Computed values

Q: What does HSE06 with spin-orbit coupling where it matters, over all directions give for Ge2O3(TeO3) in P31m, No. 157?
A: The electron effective mass m* is 0.85 m_e.

Q: What does r2SCAN+rVV10 give for GaVI3 in Cmcm?
A: The electron effective mass m* is 1.74 m_e.

Q: What does r2SCAN, without spin-orbit coupling, over all directions give for MgC2 in P4_2/mnm, No. 136?
A: The electron effective mass m* is 0.44 m_e.

Task: estimate the r2SCAN+U+rVV10, without spin-orbit coupling, over all directions result for Na3Ni2TaO6 in C2/m.
Answer: electron effective mass m* 3.33 m_e

Task: estimate the r2SCAN+rVV10 result for CsTbMgTe3 in Cmcm, No. 63.
Answer: electron effective mass m* 0.52 m_e

Task: estimate the r2SCAN+rVV10 result for In2Si2O7 in C2/m.
Answer: electron effective mass m* 0.39 m_e

Q: What does HSE06 with spin-orbit coupling where it matters, over all directions give for Ga4SnSb2Te in I-42m, No. 121 (carriers: electrons)?
A: The electron effective mass m* is 0.04 m_e.

Task: estimate the r2SCAN+rVV10 result for Hg3GaF6 in R-3m.
Answer: electron effective mass m* 0.59 m_e

Q: What does r2SCAN+rVV10 give for ZnSeO4 in Pnma, No. 62?
A: The electron effective mass m* is 0.44 m_e.

Task: estimate the HSE06 with spin-orbit coupling where it matters, over all directions result for SbO(PO4) in C2/c, No. 15.
Answer: electron effective mass m* 0.62 m_e

Task: estimate the r2SCAN, without spin-orbit coupling, over all directions result for WMoAs4Te4 in Pmma.
Answer: electron effective mass m* 0.53 m_e

Task: estimate the r2SCAN, without spin-orbit coupling, over all directions result for Mg9Zn2GaSe12 in Cm, No. 8.
Answer: electron effective mass m* 0.56 m_e